crystal, space group, method, result
rhombohedral RhNi₂Ba₂, R3̄m, r2SCAN+rVV10, number of electrons in occupied 5p states per Ba atom 6.0; DOS-weighted average of E − E_F over occupied Ba 5p states -14.13 eV; number of electrons in occupied 3d states per Ni atom 8.9; DOS-weighted average of E − E_F over occupied Ni 3d states -1.76 eV; number of electrons in occupied 4d states per Rh atom 8.6; DOS-weighted average of E − E_F over occupied Rh 4d states -2.52 eV
monoclinic SnUK₂Se₄, P2/m, r2SCAN+rVV10, number of electrons in occupied 3p states per K atom 6.0; occupied K 3p band centre relative to the VBM -14.17 eV; number of electrons in occupied 6d states per U atom 2.3; number of electrons in occupied 5f states per U atom 2.9; occupied U 5f band centre relative to the VBM -0.79 eV; number of electrons in occupied 5s states per Sn atom 1.9
hexagonal Co₆YAs₄, P6̄m2, r²SCAN, number of electrons in occupied 4d states per Y atom 2.4; number of electrons in occupied 3d states per Co atom 7.9; DOS-weighted average of E − E_F over occupied Co 3d states -2.01 eV; number of electrons in occupied 4s states per As atom 1.6; DOS-weighted average of E − E_F over occupied As 4s states -12.49 eV; number of electrons in occupied 4p states per As atom 3.7
Bi2CuRuO6, P21/c, r2SCAN+U, number of electrons in occupied 6s states per Bi atom 1.8; occupied Bi 6s band centre relative to the VBM -9.25 eV; number of electrons in occupied 6p states per Bi atom 1.3; occupied Bi 6p band centre relative to the VBM -4.96 eV; number of electrons in occupied 3d states per Cu atom 9.7; occupied Cu 3d band centre relative to the VBM -1.74 eV
monoclinic Nb₅Sr₁₀O₁₄N₅, C2/m, r²SCAN, number of electrons in occupied 4d states per Nb atom 2.8; DOS-weighted average of E − E_F over occupied Nb 4d states -5.49 eV; number of electrons in occupied 2p states per O atom 5.1; DOS-weighted average of E − E_F over occupied O 2p states -5.04 eV; number of electrons in occupied 2p states per N atom 4.3; DOS-weighted average of E − E_F over occupied N 2p states -3.46 eV
cubic Al₂₀Ti₂Yb, Fd3̄m, r²SCAN, number of electrons in occupied 5d states per Yb atom 2.4; DOS-weighted average of E − E_F over occupied Yb 5d states -3.57 eV; number of electrons in occupied 4f states per Yb atom 13.7; DOS-weighted average of E − E_F over occupied Yb 4f states -0.74 eV; number of electrons in occupied 3d states per Ti atom 3.4; DOS-weighted average of E − E_F over occupied Ti 3d states -2.00 eV
orthorhombic Au₉Ag₂Ca₃, Immm, r²SCAN, number of electrons in occupied 4d states per Ag atom 9.9; DOS-weighted average of E − E_F over occupied Ag 4d states -4.73 eV; number of electrons in occupied 5d states per Au atom 9.8; DOS-weighted average of E − E_F over occupied Au 5d states -4.34 eV
ScHfGa3, Cmcm, r²SCAN, number of electrons in occupied 3d states per Sc atom 1.9; DOS-weighted average of E − E_F over occupied Sc 3d states -1.86 eV; number of electrons in occupied 5d states per Hf atom 3.1; DOS-weighted average of E − E_F over occupied Hf 5d states -1.98 eV; number of electrons in occupied 4s states per Ga atom 1.0; DOS-weighted average of E − E_F over occupied Ga 4s states -7.41 eV
hexagonal Zn₆AgPt, P6̄m2, r²SCAN, number of electrons in occupied 5d states per Pt atom 9.4; DOS-weighted average of E − E_F over occupied Pt 5d states -3.62 eV; number of electrons in occupied 4d states per Ag atom 9.8; DOS-weighted average of E − E_F over occupied Ag 4d states -5.76 eV; number of electrons in occupied 3d states per Zn atom 10; DOS-weighted average of E − E_F over occupied Zn 3d states -7.86 eV
triclinic C₁₀H₆BrN₃S, P1̄, r2SCAN+rVV10, number of electrons in occupied 3p states per S atom 3.7; occupied S 3p band centre relative to the VBM -3.96 eV; number of electrons in occupied 4p states per Br atom 5.0; occupied Br 4p band centre relative to the VBM -3.18 eV
KTh2V3O12, C2/c, r²SCAN, number of electrons in occupied 3p states per K atom 6.0; occupied K 3p band centre relative to the VBM -10.93 eV; number of electrons in occupied 6d states per Th atom 1.3; occupied Th 6d band centre relative to the VBM -3.06 eV; number of electrons in occupied 5f states per Th atom 0.6; occupied Th 5f band centre relative to the VBM -1.93 eV
triclinic C₂₄H₁₈CuN₂O₈, P1̄, r2SCAN+rVV10, number of electrons in occupied 2p states per N atom 3.4; occupied N 2p band centre relative to the VBM -5.67 eV; number of electrons in occupied 1s states per H atom 0.6; occupied H 1s band centre relative to the VBM -6.87 eV; number of electrons in occupied 3d states per Cu atom 9.3; occupied Cu 3d band centre relative to the VBM -2.67 eV
monoclinic Co₆TiZr₅, C2/m, r²SCAN, number of electrons in occupied 4d states per Zr atom 3.2; DOS-weighted average of E − E_F over occupied Zr 4d states -2.17 eV; number of electrons in occupied 3d states per Ti atom 2.9; DOS-weighted average of E − E_F over occupied Ti 3d states -2.17 eV; number of electrons in occupied 3d states per Co atom 7.9; DOS-weighted average of E − E_F over occupied Co 3d states -1.97 eV
U3Fe2Si7, Cmmm, r²SCAN, number of electrons in occupied 3p states per Si atom 2.5; DOS-weighted average of E − E_F over occupied Si 3p states -3.54 eV
trigonal NbTaMgBa₃O₉, P3m1, r²SCAN, number of electrons in occupied 2p states per O atom 5.1; occupied O 2p band centre relative to the VBM -1.85 eV
tetragonal ZrMgSb, I4/mmm, r²SCAN, number of electrons in occupied 4d states per Zr atom 3.3; DOS-weighted average of E − E_F over occupied Zr 4d states -1.75 eV; number of electrons in occupied 5s states per Sb atom 1.7; DOS-weighted average of E − E_F over occupied Sb 5s states -9.97 eV; number of electrons in occupied 5p states per Sb atom 4.2; DOS-weighted average of E − E_F over occupied Sb 5p states -3.21 eV
monoclinic CoCe₈S₁₇, C2/m, r²SCAN, number of electrons in occupied 5d states per Ce atom 2.1; number of electrons in occupied 4f states per Ce atom 1.0; occupied Ce 4f band centre relative to the VBM -1.45 eV; number of electrons in occupied 3d states per Co atom 7.6; occupied Co 3d band centre relative to the VBM -2.06 eV; number of electrons in occupied 3p states per S atom 4.4
triclinic CoCu₂NaF₆, P1, r2SCAN+U, number of electrons in occupied 3d states per Cu atom 9.5; DOS-weighted average of E − E_F over occupied Cu 3d states -1.71 eV; number of electrons in occupied 3d states per Co atom 7.1; DOS-weighted average of E − E_F over occupied Co 3d states -4.34 eV; number of electrons in occupied 2p states per F atom 5.7; DOS-weighted average of E − E_F over occupied F 2p states -6.13 eV
Mo2N, Pmmn, r²SCAN, number of electrons in occupied 4d states per Mo atom 4.8; DOS-weighted average of E − E_F over occupied Mo 4d states -3.23 eV; number of electrons in occupied 2p states per N atom 4.0; DOS-weighted average of E − E_F over occupied N 2p states -6.34 eV
Y3MgAu3In2, Amm2, r²SCAN, number of electrons in occupied 5p states per In atom 2.6; DOS-weighted average of E − E_F over occupied In 5p states -2.59 eV
orthorhombic MnSc₄Ge₈, Pmm2, r²SCAN, number of electrons in occupied 3d states per Sc atom 1.9; DOS-weighted average of E − E_F over occupied Sc 3d states -2.06 eV; number of electrons in occupied 3d states per Mn atom 5.8; DOS-weighted average of E − E_F over occupied Mn 3d states -2.77 eV; number of electrons in occupied 4s states per Ge atom 1.4; DOS-weighted average of E − E_F over occupied Ge 4s states -8.61 eV
monoclinic NdKSiS₄, P2₁, r2SCAN+rVV10, number of electrons in occupied 3p states per K atom 6.0; occupied K 3p band centre relative to the VBM -12.67 eV; number of electrons in occupied 5d states per Nd atom 1.7; number of electrons in occupied 3p states per Si atom 2.2; number of electrons in occupied 3p states per S atom 4.8; occupied S 3p band centre relative to the VBM -1.78 eV
orthorhombic zinc(II) sulfate (ZnSO₄), Pnma, r²SCAN, number of electrons in occupied 3d states per Zn atom 10; occupied Zn 3d band centre relative to the VBM -4.15 eV; number of electrons in occupied 3p states per S atom 1.2; occupied S 3p band centre relative to the VBM -6.45 eV; number of electrons in occupied 2p states per O atom 5.0; occupied O 2p band centre relative to the VBM -3.26 eV
rhombohedral CuRb₄CsSb₂, R3̄m, r2SCAN+rVV10, number of electrons in occupied 5p states per Cs atom 6.0; occupied Cs 5p band centre relative to the VBM -10.28 eV; number of electrons in occupied 4p states per Rb atom 6.0; occupied Rb 4p band centre relative to the VBM -12.40 eV; number of electrons in occupied 3d states per Cu atom 9.8; occupied Cu 3d band centre relative to the VBM -1.90 eV